DFT results

Compound, System, Functional, Remark, Energy of the molecule beside the bond before it reacts (relative to the free gas and the empty glass) [eV]
organosilicate glass (SiCOH) with two methyl groups to three Si (modelled as Si27C18O45H54), "reaction Si-O + H2O → Si-OH + H-O of one molecule with one Si-O bond, at one 1.62 Å bond picked as typical, with the attacked Si bonded to 3 O and 1 C, and the leaving O to 2 Si at an angle of 150° to the bond", r2SCAN on r2SCAN+rVV10 geometries, not checked against measurements; the glass is a bond-switching model, -0.16
"SiBCN (amorphous, 8 at% H, model formula Si₂₈B₂₄N₅₄C₈H₁₀)", "reaction B-N + NH3 → B-NH2 + H-N of one molecule with one B-N bond, one site selected for a low TS, d(B–N) = 1.46 Å, neighbors: 1 N + 2 C (attacked B), 1 B + 2 Si (leaving N), angles to the bond at N = 98°, 130°", rev-vdW-DF2 on r2SCAN+rVV10 geometries, not checked against measurements; the glass is a bond-switching model; this glass's gap and easiest reactions may be those of defects, -1.21
a-SiC:H with 42 at.% H (modeled as Si₄₀C₄₄H₆₀), "reaction Si-Si + H2O → Si-OH + H-Si of one molecule with one Si-Si bond, at one 2.39 Å bond picked for a low transition state, with the attacked Si bonded to 2 C and 2 Si, and the leaving Si to 1 H, 2 C and 1 Si at angles of 98°, 116° and 116° to the bond", rev-vdW-DF2 on r2SCAN+rVV10 geometries, not checked against measurements; the glass is a bond-switching model, -0.05
non-crystalline Hf₂Si₂O₅N₂, "reaction Hf-N + NH3 → Hf-NH2 + H-N of one molecule with one Hf-N bond, single typical site: bond length 2.38 Å, Hf under attack with 4 O and 2 N neighbors, departing N with 2 Si and 2 Hf neighbors and angles to the bond of 94°, 96° and 141°", rev-vdW-DF2 on r2SCAN+rVV10 geometries, not checked against measurements; a learned potential made the glass; the search is unsure in glasses with a metal, 0.16
amorphous SiCN:H dielectric whose H atomic fraction is 39% (represented by Si₃₆N₂₂C₂₈H₅₄), "reaction Si-H + NH3 → Si-NH2 + H2 of one molecule with one Si-H bond, single site chosen for low TS energy, bond length: 1.49 Å, attacked Si coordination: 1 H + 1 N + 2 C, leaving H coordination: 1 Si", r2SCAN+rVV10, not checked against measurements; the glass is a bond-switching model, -0.61
x = 1.5 composition of a-SiOₓ modeled by Si₄₄O₆₆, "reaction Si-O + H2O → Si-OH + H-O of one molecule with one Si-O bond, one typical bond, r = 1.6 Å, θ(Si–O–Si) = 156°, nearest neighbors of attacked Si: 4 O, of leaving O: 2 Si", rev-vdW-DF2 on r2SCAN+rVV10 geometries, not checked against measurements; the glass is a bond-switching model, 0.09
amorphous SiO2 of low density, "reaction Si-O + H2O → Si-OH + H-O of one molecule with one Si-O bond, at one 1.63 Å bond picked for a low transition state, with the attacked Si bonded to 4 O, and the leaving O to 2 Si at an angle of 125° to the bond", PBE0-D3(BJ) on r2SCAN+rVV10 geometries, not checked against measurements; the glass is a bond-switching model, -0.48
non-crystalline Si₂N₂O, "reaction Si-O + HBr → Si-Br + H-O of one molecule with one Si-O bond, single site chosen for a low-energy TS and product: bond length 1.63 Å, Si under attack bound to 3 O and 1 N, departing O bound to 2 Si with a bond angle of 120°", rev-vdW-DF2 on r2SCAN+rVV10 geometries, not checked against measurements; a learned potential made the glass, 0.30
phosphorus-doped oxide (PSG) with 1 P per 8 Si (Si₃₂P₄O₇₄ cell), "reaction Si-O + HCl → Si-Cl + H-O of one molecule with one Si-O bond, single reaction site picked for a low TS: breaking bond 1.63 Å, first shell of attacked Si 4 O, first shell of leaving O 2 Si, angle at leaving atom 127°", r2SCAN+rVV10, not checked against measurements; the glass is a bond-switching model, -0.37
FSG (SiOF) with 7 at.% F (modeled as Si₃₆F₈O₆₈), "reaction Si-O + H2 → Si-H + H-O of one molecule with one Si-O bond, one typical bond, r = 1.62 Å, θ(Si–O–Si) = 150°, nearest neighbors of attacked Si: 4 O, of leaving O: 2 Si", PBE0-D3(BJ) on r2SCAN+rVV10 geometries, not checked against measurements; the glass is a bond-switching model, -0.15
low-k organosilicate glass (SiCOH) with a 1:3 CH3:Si ratio (Si₃₀C₁₀O₅₅H₃₀ supercell), "reaction Si-O + HF → Si-F + H-O of one molecule with one Si-O bond, one site picked for a low-lying TS, d(Si–O) = 1.64 Å, ∠Si–O–Si = 124°, attacked Si bound to 3 O + 1 C, leaving O to 2 Si", r2SCAN+rVV10, not checked against measurements; the glass is a bond-switching model, -0.42
amorphous Al2SiO5, "reaction Al-O + H2O → Al-OH + H-O of one molecule with one Al-O bond, at one 1.8 Å bond picked as typical, with the attacked Al bonded to 4 O, and the leaving O to 3 Al at angles of 123° and 127° to the bond", r2SCAN on r2SCAN+rVV10 geometries, not checked against measurements; a learned potential made the glass; other bonds change too; the search is unsure in glasses with a metal, 0.91
non-crystalline HfSiO₄, "reaction Hf-O + H2 → Hf-H + H-O of one molecule with one Hf-O bond, for a single typical 2.07 Å bond, target Hf 6-fold coordinated by O, leaving O attached to 1 Si and 2 Hf at 100° and 141° to the bond", r2SCAN+rVV10, not checked against measurements; a learned potential made the glass; the search is unsure in glasses with a metal, 0.17
BPSG oxide with atomic ratios B/Si = 3/14 and P/Si = 2/14 (simulation cell Si₂₈B₆P₄O₇₅), "reaction B-O + HCl → B-Cl + H-O of one molecule with one B-O bond, one typical site, d(B–O) = 1.36 Å, ∠B–O–Si = 137°, attacked B coordination 3 O, leaving O coordination 1 B + 1 Si", PBE0-D3(BJ) on r2SCAN+rVV10 geometries, not checked against measurements; the glass is a bond-switching model, -0.05
organosilicate glass (SiCOH) with 25% of its bridges as Si-CH₂-Si (Si₃₂C₁₆O₄₈H₃₂ model), "reaction Si-C + HCl → Si-Cl + H-C of one molecule with one Si-C bond, single typical site: bond length 1.86 Å, Si under attack with 2 O and 2 C neighbors, departing C with 2 H and 2 Si neighbors and angles to the bond of 107°, 110° and 115°", r2SCAN+rVV10, not checked against measurements; the glass is a bond-switching model, 0.04
"hydrogenated amorphous silicon nitride (a-SiN:H, 20 at.% H, Si₄₄N₆₂H₂₆ supercell)", "reaction Si-H + H2S → Si-SH + H2 of one molecule with one Si-H bond, cleavage of one 1.47 Å bond chosen for a low-lying transition state, between an attacked Si bonded to 1 H and 3 N and a leaving H bonded to 1 Si", PBE0-D3(BJ) on r2SCAN+rVV10 geometries, not checked against measurements; the glass is a bond-switching model, -0.80
organosilicate glass (SiCOH) with CH3/Si = 1 (Si₂₂C₂₂O₃₃H₆₆ model), "reaction Si-CH3 + H2 → Si-H + CH4 of one molecule with one Si-CH3 bond, single site chosen for a low-energy transition state: bond length 1.85 Å, Si under attack with 2 O and 2 C neighbors, departing C with 3 H and 1 Si neighbors and angles to the bond of 111°, 111° and 113°", r2SCAN+rVV10, not checked against measurements; the glass is a bond-switching model, -0.08
non-crystalline Si₄O₅N₂, "reaction Si-N + NH3 → Si-NH2 + H-N of one molecule with one Si-N bond, one representative 1.76 Å bond, attacked Si coordinated by 3 O and 1 N, leaving N by 3 Si at 111° and 119° to that bond", r2SCAN+rVV10, not checked against measurements; a learned potential made the glass, -0.09
non-crystalline GeS₂, "reaction Ge-S + H2O → Ge-OH + H-S of one molecule with one Ge-S bond, one typical bond, r = 2.26 Å, θ(Ge–S–Ge) = 82°, nearest neighbors of attacked Ge: 4 S, of leaving S: 2 Ge", rev-vdW-DF2 on r2SCAN+rVV10 geometries, not checked against measurements; a learned potential made the glass, -0.01
non-crystalline Si₃N₄, "reaction Si-N + H2 → Si-H + H-N of one molecule with one Si-N bond, single typical site: bond length 1.74 Å, Si under attack with 4 N neighbors, departing N with 3 Si neighbors and angles to the bond of 93° and 145°", PBE0-D3(BJ) on r2SCAN+rVV10 geometries, not checked against measurements; a learned potential made the glass, 1.07
non-crystalline As₂Se₃, "reaction As-As + H2O → As-OH + H-As of one molecule with one As-As bond, at one 2.57 Å bond picked as typical, with the attacked As bonded to 2 Se and 1 As, and the leaving As to 2 Se and 1 As at angles of 96° and 97° to the bond", r2SCAN+rVV10, not checked against measurements; a learned potential made the glass, -0.25
"silicon-rich a-SiN:H ([H] = 13 at.%, cell composition Si₅₂N₅₆H₁₆)", "reaction Si-Si + HF → Si-F + H-Si of one molecule with one Si-Si bond, at a representative 2.41 Å Si–Si bond, attacked Si coordinated by 1 H, 2 N and 1 Si, leaving Si by 3 N and 1 Si at 107°, 110° and 111° to the bond", rev-vdW-DF2 on r2SCAN+rVV10 geometries, not checked against measurements; the glass is a bond-switching model, -0.01
non-crystalline SrTiO₃, "reaction Sr-O + H2O → Sr-OH + H-O of one molecule with one Sr-O bond, at one 2.41 Å bond picked for a low product, with the attacked Sr bonded to 7 O, and the leaving O to 1 Ti and 3 Sr at angles of 98°, 112° and 116° to the bond", rev-vdW-DF2 on r2SCAN+rVV10 geometries, not checked against measurements; a learned potential made the glass; other bonds change too; the search is unsure in glasses with a metal, -0.99